Calculated properties

compound; symmetry; method; remark; ΔHf [eV per atom]; measured
orthorhombic LuZr3N4; Cmmm; rMS-RPBEl; doubtful: it includes the strain energy of another functional's geometry; -1.65; -
fluorite-type LaH2; -; DFT (LDA); -; -0.75; formation enthalpy = -49.6 kcal/mol (dissociation pressure)
LaZr3N4; Cmmm; DFT (r2SCAN); -; -1.76; -
rhombohedral LiNO3; R32; hybrid DFT (HSE06); -; -0.94; LiNO3 (R-3c): formation enthalpy = -483.1 kJ/mol (298 K)
orthorhombic YZn3Co2; Cmmm; hybrid DFT (HSE06); -; -0.23; -
tetragonal AuCuHgSnS4; I-4; DFT (LDA); -; -0.31; -
cubic Y2PdAg; Fm-3m; DFT (PBEsol); -; -0.59; -
tetragonal Ti4TaW3Al2; P4mm; DFT (r2SCAN); -; -0.20; -
orthorhombic ScZr2AgCu2Al3; Amm2; PET-OMAD-S (machine-learned potential); -; -0.39; -
K2Li2ZrSe4; C2/m; r2SCAN+D3(BJ)-ATM; -; -1.56; -
orthorhombic HfTi3CN; Amm2; optB88-vdW; -; -1.06; -
triclinic GaB4AsP3Sb; P1; DFT (PBEsol); -; -0.13; -